Simulation summary

## Hf2Pt3S7Se3, neutral selenium-site vacancy (site 1 of 3) in a sheet, 30-atom cell
BEEF-vdW results
remark: doubtful
VBM depth below vacuum: 5.56 eV

## NiC4N2H8O4 in C2/m, #12, 2D form, 1 layer
PBEsol results
VBM depth below vacuum: 4.69 eV

## silver copper indium sulfide AgCuIn2S4 in I-42m, #121, (100) surface plane, 8.5 Å film
HSE06 results
VBM depth below vacuum: 6.60 eV

## MoO2Cl2, 2D form
HLE16 results
VBM depth below vacuum: 9.99 eV